Calculations on Ca3LaIr [C2/m, #12] with r²SCAN yield a nearest-neighbour La–Ir distance of 2.58 Å and a nearest-neighbour Ca–Ir distance of 2.85 Å.
With r2SCAN+U+rVV10, we obtain for K5TiCl8 [Cmmm, #65] a nearest-neighbour Ti–Cl distance of 2.44 Å and a nearest-neighbour K–Cl distance of 3.03 Å.